Calculated properties

- CdSn2Se2Te (P3m1), +3% (0001) biaxial strain, out-of-plane dimension fixed: PET-MAD-S 1.6 (machine-learned potential) (remark: without LO-TO splitting) highest zone-center phonon frequency 147 cm⁻¹
- Ga2Al2N3As (Cmm2): r²SCAN lowest optical phonon at the zone centre (negative if imaginary) 138.7 cm⁻¹
- tin selenide (SnSe2) (R-3m): rVV10 reflectance at 589 nm 37.71 %, refractive index at 589 nm 3.892, refractive index at 193 nm 0.881, extinction coefficient at 193 nm 2.124 [experimental value: SnSe2 (P-3m1): refractive index 3.26 (at 589 nm, middle principal value)]
- K2Li2SeTe (P4mm), -1.2% uniaxial deformation along [110]: HSE volume 27.0 Å³ per atom
- LiNbO3-type ZnTiO3 (R3c), -1.5% uniaxial strain along [0001]: r²SCAN mean transverse strain 0.365 %
- CsRbSbF5 (Amm2), +0.8% isotropic strain within the (100) plane: GGA-PBEsol volume 20.5 Å³ per atom
- lead gallium niobium oxide (Pb2GaNbO6) (P4/mmm): GGA-PBEsol formation energy -1.91 eV per atom
- niobium manganese silicide (Nb2Mn3Si) (R-3m): r²SCAN+rVV10 net magnetic moment 0.67 μB per atom